Computed values

According to vdW-DF2, Nb₃S₁₂V in P1 (remark: doubtful: it includes the strain energy of another functional's geometry) has an energy of mixing from NbS3 and VS3 in the P-1 structure of -2.291 meV/atom.